Calculated properties

With RPBE, we obtain for in-plane Al diffusion along the coincidence interface between Ir(111) and Si-terminated 3C-SiC(111) (periodic interface cell with 4:3 surface cells, 30° between the lattices, SiC strain 1.9% × 1.9%) (remark: the same calculation in r2SCAN missed its lab check; an idealized interface) an energy of the substitutional Al above the most stable state of Al there of 0.00 eV and an energy of the pair of substitutional Al and a vacancy on Ir sites above the most stable state of Al there of 1.12 eV.